DFT results

According to HSE06 hybrid DFT, V5GaB2 [I4/mcm] has a mean density of states in a window of roughly ±0.4 eV centred on E$_{F}$ of 0.391 states/eV per atom.
According to AM05, BaGaSnSb$_{3}$ [#11] has a mean density of states in a window of roughly ±0.4 eV centred on E$_{F}$ of 0.239 states/eV per atom.
According to r²SCAN+SOC, Sb at a substitutional site in Cu (1 of 27 replaced) (remark: doubtful) has a mean density of states in a window of roughly ±0.4 eV centred on E$_{F}$ of 0.314 states/eV per atom.
At the r2SCAN meta-GGA level, In on the Ge site (next to 1 C) in SnGe$_{4}$C [#8] (4.17% In-doped) shows a mean density of states in a window of roughly ±0.4 eV centred on E$_{F}$ of 0.112 states/eV per atom.
According to HISS, a neutral N self-interstitial in Ta$_{6}$NbN$_{7}$ [#38] (28 atoms per supercell) has a mean density of states in a window of roughly ±0.4 eV centred on E$_{F}$ of 0.114 states/eV per atom.
According to GAM, a neutral Al-on-Cu antisite (site 2 of 2) in Ag3Cu2Al [P3m1] (24-atom cell) has a mean density of states in a window of roughly ±0.4 eV centred on E$_{F}$ of 0.293 states/eV per atom.
At the HSE06 hybrid DFT level, a neutral B vacancy in YNi5B2 [Immm] (32-atom cell) shows a mean density of states in a window of roughly ±0.4 eV centred on E$_{F}$ of 0.379 states/eV per atom.
At the HSE03 level, a neutral Ti-on-Zr antisite in ZrTiN2 [I41/amd] (32-atom cell) shows a mean density of states in a window of roughly ±0.4 eV centred on E$_{F}$ of 0.374 states/eV per atom.
According to r2SCAN meta-GGA, Sn4S5 [I4/m] has a mean density of states in a window of roughly ±0.4 eV centred on E$_{F}$ of 0.371 states/eV per atom.
According to r2SCAN meta-GGA, WMo$_{2}$AlN$_{4}$ [#156] has a mean density of states in a window of roughly ±0.4 eV centred on E$_{F}$ of 0.540 states/eV per atom.
At the DFT (PBEsol) level, V2AlFe5 [C222] (remark: doubtful) shows a mean density of states in a window of roughly ±0.4 eV centred on E$_{F}$ of 0.955 states/eV per atom, a spin polarization P close to the Fermi level of -40.70 % and a largest single-site spin moment (m$_{max}$) of 2.100 μB.
At the r²SCAN-L level, Ga on the Si site in W$_{2}$Si [#140] (1 of 8 replaced) shows a mean density of states in a window of roughly ±0.4 eV centred on E$_{F}$ of 0.594 states/eV per atom.
At the DFT (PBEsol) level, Si substituting for Ga (11-fold site) in TiIrGa5 [P4/mmm] (20% Si) shows a mean density of states in a window of roughly ±0.4 eV centred on E$_{F}$ of 0.468 states/eV per atom.
According to r²SCAN+SOC, the neutral Ti vacancy in LaTiSb$_{2}$ [#129] (32 atoms per supercell) has a mean density of states in a window of roughly ±0.4 eV centred on E$_{F}$ of 0.714 states/eV per atom.
According to optB88-vdW, Al at a substitutional site in fcc Fe [#225] (1 of 27 replaced) has a mean density of states in a window of roughly ±0.4 eV centred on E$_{F}$ of 1.368 states/eV per atom, a spin polarization P close to the Fermi level of -38.08 %, a M$_{tot}$ per cell of 65.41 μB and a largest single-site spin moment (m$_{max}$) of 2.561 μB.
At the BEEF-vdW level, Si on the In site in Ag$_{5}$InSn$_{2}$ [#139] (1 of 4 replaced) shows a mean density of states in a window of roughly ±0.4 eV centred on E$_{F}$ of 0.319 states/eV per atom.
At the r²SCAN+rVV10 level, BaFeRhAs2 [I-4m2] shows a mean density of states in a window of roughly ±0.4 eV centred on E$_{F}$ of 0.514 states/eV per atom.
At the r2SCAN meta-GGA level, Lu on the Sc site (next to 3 Sb, 2 Sc and 3 Te) in Sc$_{10}$Sb$_{3}$Te$_{3}$ [#189] (1 of 20 replaced) shows a mean density of states in a window of roughly ±0.4 eV centred on E$_{F}$ of 0.749 states/eV per atom.
At the r2SCAN meta-GGA level, Co$_{4}$Al [#12] shows a mean density of states in a window of roughly ±0.4 eV centred on E$_{F}$ of 0.611 states/eV per atom, a spin polarization P close to the Fermi level of -50.12 % and a largest single-site spin moment (m$_{max}$) of 1.992 μB.
According to r2SCAN meta-GGA, Sc3In5 [Cmmm] has a mean density of states in a window of roughly ±0.4 eV centred on E$_{F}$ of 0.572 states/eV per atom.
At the r2SCAN meta-GGA level, CoNi4 [C2/m] shows a mean density of states in a window of roughly ±0.4 eV centred on E$_{F}$ of 1.107 states/eV per atom, a spin polarization P close to the Fermi level of -74.75 % and a largest single-site spin moment (m$_{max}$) of 1.906 μB.
At the r2SCAN meta-GGA level, La on the Sr site (15-fold site) in Sr$_{3}$PtSn$_{3}$ [#2] (1 of 12 replaced) (remark: doubtful: the average over energy may be far from the value at the Fermi level itself, and can even change the other way) shows a mean density of states in a window of roughly ±0.4 eV centred on E$_{F}$ of 0.386 states/eV per atom.
At the HSE06 hybrid DFT level, Au on the Nb site in A15 Nb$_{3}$Ge (1 of 24 replaced) shows a mean density of states in a window of roughly ±0.4 eV centred on E$_{F}$ of 0.647 states/eV per atom.
At the BLYP level, La$_{4}$Sb$_{3}$O$_{4}$ [#5] shows a mean density of states in a window of roughly ±0.4 eV centred on E$_{F}$ of 0.183 states/eV per atom.